DFT results

Compound, Space group, Functional, Result
Fe4Rh3Ir9, Pm-3n, DFT-r2SCAN, bulk modulus 291 GPa
KSrLaTi2ReO9, P3c1, r²SCAN+U, calculated band gap 0.53 eV